DFT results

compound	method	remark	reaction energy (each species adsorbed separately) [eV]
conversion of adsorbed Al(CH3)2 and adsorbed CoCl2 into adsorbed Al(CH3)2Cl and adsorbed CoCl on Al/Co-terminated CoAl(110)	rev-vdW-DF2	this method puts whole depositions too far uphill; the program warned about an electronic state	-0.34